hybrid DFT (HSE06) run on BiAsS3 (Pnma) finished: computed Eg = 1.45 eV